Calculated properties

Q: What does r2SCAN-D4//ωB97X-D3(BJ) give for the SiF3 + O channel of gas-phase SiF3O dissociation (remark: not checked against measurements)?
A: The energy required to break the bond at T = 0 K is 4.93 eV.

Task: estimate the r2SCAN+rVV10 result for Ba/Ta co-doped tetragonal ZrO2 (P42/nmc) with 3.12% Ba and 6.25% Ta on the cation sites (no applied stress, one SQS realization with cell contents Zr29Ta2BaO64).
Answer: average Born effective charge of Ta 6.17 e, average Born effective charge of Zr 5.45 e, average Born effective charge of Ba 2.85 e and average Born effective charge of O -2.71 e

Task: estimate the LDA result for Er-doped, O-deficient anatase TiO2 (2 Er_Ti + 1 V_O in 8 f.u.) (energetically most favorable arrangement found, stress-free cell (P1), referred to ideal anatase axes with a ≤ b, mechanically clamped single-domain response at 0 K) (remark: the same calculation in r2SCAN+rVV10 missed its lab check; the anatase cell is probably only metastable; the anatase cell is partly reconstructed).
Answer: lowest principal static dielectric constant 14.4, second-largest principal static dielectric constant 20.7 and maximum principal static relative permittivity 22.5

Q: What does B2GP-PLYP-D3(BJ)//ωB97X-D3(BJ) give for the CF2I + H⁺ + 2e⁻ channel in the electron ionization of gas-phase CHF2I (remark: this method's mean absolute error is over its lab check's limit)?
A: The thermodynamic threshold energy at 0 K is 17.66 eV.

Q: What does r2SCAN give for an O atom (bonded to 1 In, 1 Ga and 1 Zn; 3.10 Å from the defect) at an O vacancy (charge 0; the missing O was bonded to 2 Ga and 1 Zn; nearest metals Ga at 1.3 Å, Zn at 1.9 Å, Ga at 2.5 Å, Ga at 3.1 Å and Zn at 3.4 Å) in amorphous InGaZnO4 (remark: not checked against measurements; a learned potential made the glass; with the core hole its sign may differ)?
A: The initial-state oxygen 1s core-electron binding energy minus its mean value in the film without defects is -0.27 eV and the initial-state contribution to the O 1s binding energy shift, referenced to the same atom with no defect present is 0.02 eV.

Q: What does LDA give for La,Nb-codoped polar orthorhombic ZrO2 (Pca2₁) with 3.12% La and 3.12% Nb on the cation sites (fully relaxed, one Zr30LaNbO64 SQS, uniform shift-across (SA) switching path through Pbcm, O passing through the cation planes) (remark: not checked against measurements)?
A: The polarisation switching barrier is 126.1 meV per formula unit, the energy of the switched state relative to the initial state, with the dopant sites unchanged is 0.1 meV per formula unit and the spontaneous polarization Ps (half the switched charge along c) is 66.4 μC/cm².

Q: What does scalar-relativistic r2SCAN give for an isolated system of one neutral lithium atom and one neutral vanadium atom (lowest electronic state found, unrestricted calculation)?
A: The net number of unpaired spins at a separation of 0.3 Å is 2, the net number of unpaired spins at a separation of 0.35 Å is 0.00, the net number of unpaired spins at a separation of 0.4 Å is 0.00, the net number of unpaired spins at a separation of 0.45 Å is 0.00, the net number of unpaired spins at a separation of 0.5 Å is 0.00 and the net number of unpaired spins at a separation of 0.6 Å is 0.00.

Task: estimate the rev-vdW-DF2 result for Ru self-diffusion along the coincidence interface of Ru(0001) with two sheets of graphene (near-coincidence match of 13:16 surface cells, in-plane rotation 13.9°, misfit accommodated by straining graphene -1% and -1%) (remark: the same calculation in r2SCAN missed its lab check; an idealized interface; not relaxed in its magnetic state).
Answer: Q = E_f + Em along [2-1-10] (E_f = 0 if no defect must form) 3.06 eV, Q = E_f + Em along [01-10] (E_f = 0 if no defect must form) 3.06 eV and minimum activation energy over directions, referenced to bulk diffusion -2.20 eV

Q: What does PBEsol on rescaled r2SCAN geometries give for a free-standing 1.09 nm thick (110) film of Ir (Fm-3m) (8 atomic layers, with 9.5 Cl atoms/nm² adsorbed in an ordered layer on the top face, 300 K, current along [1-10]) (remark: not checked against measurements; functionals differ widely on its moments; the adsorbed atoms are so close that they probably repel and overlap)?
A: The ballistic conductance normalised to width is 21.2 G₀/nm, the ballistic electrical conductance divided by cross-section area is 1.51 ×10¹⁵ S/m², the ballistic conductance per unit area normalised by its bulk value is 0.740 and the fraction of bulk conductivity at the same constant scattering time is 0.506.

Q: What does r2SCAN-D4/SMD//B3LYP-D4 give for the aqueous cleavage of the Si-Si bond of Si(BH3⁻)(SiH3)(OH)-SiH3 (a cluster model of silicon with boron) by F⁻ (with 3 extra water molecules treated explicitly, 1 mol L⁻¹ etchant, direct pathway involving no adduct) (remark: this method missed its lab check; continuum solvation is poor at so high a charge)?
A: The Δ‡G at 25 °C (greatest increase from the reactants or any preceding local minimum) is 86.7 kJ/mol and the decadic logarithm of the Eyring–Polanyi rate per bond in s⁻¹ at 25 °C with etchant at 1 mol dm⁻³ is -2.4.

Q: What does transition-state theory on r2SCAN+rVV10 give for RuO4 adsorbed on a full inhibitor layer of CF3COOH (bound by CF3COOH → C2O2F3* + ½ H2; 6.1 per nm²), less one molecule per cell, on bare Cu(111) surface (A = 1.48 nm² per cell) (remark: not checked against measurements; the inhibitors move aside, over an unknown barrier; with estimated vibrations)?
A: The kB T² d ln k_des/dT for molecular desorption at 250 °C is 3.50 eV, the lg(A/s⁻¹) for desorption of the undissociated molecule, T = 250 °C is 17.0, the log10 of the first-order rate constant for molecular desorption in s⁻¹ at 150 °C is -24.7, the log10 of the first-order rate constant for molecular desorption in s⁻¹ at 250 °C is -16.7 and the log10 of the first-order rate constant for molecular desorption in s⁻¹ at 350 °C is -11.3.

Q: What does HSE06 band edges on the r2SCAN+rVV10 line-up give for a zero-bias MIM junction of FE Hf0.5Zr0.5O2(001) (Pca2_1) with Mo(110) on both sides (8-cation-layer ordered-alloy film, bcc-Mo electrodes strained to the film lattice, monodomain, sharp interfaces, P relative to cubic fluorite, topmost cation layer fully substituted with Al, 1/2 O vacancies at the top interface per cation in that layer, P pointing toward the top electrode) (remark: this method missed its lab check)?
A: The Schottky barrier for electrons ΦBn (P away from the contact) is 1.97 eV, the n-type Schottky barrier with polarisation pointing towards the interface is 1.37 eV, the hole Schottky barrier height with polarization pointing away from the interface is 3.77 eV and the Schottky barrier for holes ΦBp (P toward the contact) is 4.38 eV.

Q: What does rev-vdW-DF2 give for solid In(C7H13N2)(Me)2 (C7H13N2 has SMILES CN=C(C)C=C(C)[N-]C) (molecular crystal, space group P21212, hypothetical packing copied from the Al analogue) (remark: this method missed its lab check on differences between like compounds; the real compound may be bridged, and far less volatile)?
A: The vibrational zero-point energy of the vapour relative to the solid is -4.6 kJ/mol.

Q: What does LAK give for cubic Ni3Si (Pm-3m) (crystal structure from r2SCAN)?
A: The ⟨vF⟩ is 1.93 ×10⁵ m/s.

Task: estimate the a collision-limit estimate on ωB97M(2)//PBE0-D3(BJ) with Lindemann falloff result for the gas-phase reaction SiFI3 → SiFI2 + I (remark: not checked against measurements).
Answer: log10(k_max / s⁻¹) at 300 °C in 100 Pa N2, with k_max an upper bound on the rate constant -11.2

Task: estimate the RPBE//rev-vdW-DF2 result for the reaction WO2F* → WO2* + F* on W(110).
Answer: transition-state energy relative to the adsorbed reactant 1.36 eV

Q: What does r2SCAN+rVV10 give for a suspended 4-cation-layer-thick membrane cut parallel to the (110) plane of polar orthorhombic HfO2 (Pmn2_1) (indices defined for lattice constants 3.4, 5.1, 3.8 Å, nothing adsorbed) (remark: not checked against measurements)?
A: The avg. cation Bader charge, cation layer no. 1 from surface, avg. of both faces is 2.64 e and the avg. cation Bader charge, cation layer no. 2 from surface, avg. of both faces is 2.66 e.

Task: estimate the r2SCAN+rVV10 result for a wurtzite AlN(0001) capacitor with short-circuited Mo(110) electrodes (8 cation planes thick, bcc Mo strained to fit the film, abrupt single-domain model, polarized from bottom to top, with one N moved from the film's outermost layer into the electrode at the bottom interface, one per 42 Å², neutral cell, planes counted from the interface that the polarization points away from) (remark: not checked against measurements).
Answer: local band energy relative to EF in cation plane 1, with the defect minus without -0.22 eV, local band energy relative to EF in cation plane 2, with the defect minus without -0.05 eV, local band energy relative to EF in cation plane 3, with the defect minus without -0.03 eV, local band energy relative to EF in cation plane 4, with the defect minus without -0.03 eV, local band energy relative to EF in cation plane 5, with the defect minus without -0.03 eV and local band energy relative to EF in cation plane 6, with the defect minus without -0.03 eV

Q: What does rev-vdW-DF2 give for the reaction 2 [Al(CH3)2Cl]2(g) + NiCl2(g) → NiAl(s) + 3 Al(CH3)Cl2(g) + 5 CH3(g) (remark: this method missed its lab check, putting depositions too far uphill)?
A: The ΔE_elec of reaction is 6.94 eV, the free energy change of the reaction at 200 °C, 1 bar of each gas is 2.87 eV, the free energy change of the reaction at 300 °C, 1 bar of each gas is 2.14 eV and the free energy change of the reaction at 400 °C, 1 bar of each gas is 1.42 eV.

Task: estimate the PBEsol result for amorphous Ti54B36N10 (a-Ti54B36N10) (melt-and-quench method) (remark: some light atoms bonded to each other; a learned potential made the glass).
Answer: typical distance from each N atom to its closest N neighbor 2.94 Å, characteristic distance from N to its nearest B neighbour 2.90 Å, characteristic distance from N to its nearest Ti neighbour 1.99 Å, typical distance from each B atom to its closest B neighbor 1.73 Å, characteristic distance from B to its nearest Ti neighbour 2.24 Å and typical distance from each Ti atom to its closest Ti neighbor 2.68 Å

Task: estimate the rev-vdW-DF2//r2SCAN+rVV10 result for the reaction 1/2 N2(g) → N(surface) on N-covered Ge(100) at 6.3 N atoms/nm², starting from the clean p(2×2) buckled-dimer surface (surface area of 1.28 nm² per cell) (remark: r2SCAN+rVV10 missed its lab check on metals; a rebuilt layer, which a real surface needn't reach).
Answer: mean ΔE_rxn from zero up to this coverage 0.17 eV and incremental reaction energy, averaged from 3.1 per nm² up to this coverage 0.19 eV

Q: What does r2SCAN (VASP) give for interstitial hydrogen at an intrinsic stacking fault on the (111) plane of cubic Si (Fd-3m) (charge q = +1, vs. its ground-state bulk site) (remark: not checked against measurements)?
A: The site energy ΔE for 2-fold Si coordination, 0.0 Å from the central plane of the planar defect is 0.000 eV, the site energy ΔE for 2-fold Si coordination, 1.6 Å from the central plane of the planar defect is -0.036 eV, the site energy ΔE for 1-fold Si coordination, 1.9 Å from the central plane of the planar defect is 0.850 eV, the site energy ΔE for 2-fold Si coordination, 3.1 Å from the central plane of the planar defect is 0.000 eV, the site energy ΔE for 2-fold Si coordination, 4.7 Å from the central plane of the planar defect is 0.010 eV and the site energy ΔE for 2-fold Si coordination, 12.6 Å from the central plane of the planar defect is 0.008 eV.

Task: estimate the optB88-vdW//rev-vdW-DF2 result for SiBr3CH3 adsorbed on Si/Ti-terminated C54-TiSi2(131) (axes a < b < c) (remark: the same calculation in rev-vdW-DF2 missed its lab check on binding energies).
Answer: ΔG_ads (harmonic approximation, 200 °C, 10 Pa) 0.02 eV, ΔG_ads (harmonic approximation, 300 °C, 10 Pa) 0.28 eV and ΔG_ads (harmonic approximation, 400 °C, 10 Pa) 0.53 eV

Task: estimate the r2SCAN-D4//ωB97X-D3(BJ) result for the MoO2I + I⁺ + 2e⁻ channel in the electron ionization of gas-phase MoO2I2 (remark: not checked against measurements; includes a large, rough spin-orbit shift).
Answer: thermodynamic threshold energy at 0 K 13.42 eV